First-principles data

β-Si3N4 (space group P63/m), B on Si's site next to P on Si's site, charge 0, atom: B with 4 N at 1.56 to 1.77 Å, part of the defect / r²SCAN / ground-state partial charge on boron from Bader analysis: 2.22 e
aluminum nitride, complex formed by the H interstitial and a B-for-Al substitution, charge -1, atom: B with 1 H at 1.22 Å and 3 N at 1.63 to 1.64 Å, part of the defect / r²SCAN / ground-state partial charge on boron from Bader analysis: 2.08 e
α-quartz silica (space group No. 154), complex formed by the Na interstitial and a B-for-Si substitution, charge 0, atom: B with 4 O at 1.43 to 1.52 Å, part of the defect / r²SCAN / ground-state partial charge on boron from Bader analysis: 2.44 e
hexagonal Ti2AlC (space group No. 194), B trapped at a vacancy of C, B adjacent to 6 Ti / r²SCAN / B Bader charge: -1.86 e / B Bader volume: 13.8 Å^3